* Fe2AlGaF10 (C2/m, monoclinic): SevenNet-0 (machine-learned potential) K0 89 GPa
* Pd2Ni5 (C2/m), (100) surface, 12.5 Å film: revPBE net magnetization 0.6 Bohr magnetons per atom
* CuPt-ordered InGaP2, neutral lithium in an interstitial position, 28-atom supercell, elemental reference states: PET-OMAD-S (machine-learned potential) defect formation enthalpy ΔHf -0.8 eV
* VNi3Te8 (C2/m, monoclinic): rVV10 calculated E_gap 0.0 eV
* RbPb2PBr2 (P-6m2, hexagonal), sulfur atom occupying a phosphorus lattice site, 1 out of 4: r2SCAN a-axis length 4.251 Å, unit cell dimension c 12.56 Å, avg. dopant–NN distance (6 neighbors) 3.046 Å, ΔV_atom/V_atom 0.366 %
* (11-20) Y2OTe2 surface (P-6m2, hexagonal), t_film = 6.0 Å: PBE average distance from each atom to its closest neighbor 2.599 Å, height difference between the highest and lowest nuclei in the film 4.704 Å, minimum nearest-neighbour distance 2.001 Å
* (10-10) wurtzite MgSe surface, t_film = 18.3 Å: HSE06@PBE IP 6.9 eV
* (1 0 0) FeB-type HfSi surface (Pnma, orthorhombic), t_film = 10.2 Å: r2SCAN+rVV10 workfunction 2.8 eV